1. Sr2Pd3PtGe4 [P-4m2, #115]: r²SCAN bulk modulus 95 GPa
2. RuPtAl2 [P4/mmm, #123]: r²SCAN bulk modulus 217 GPa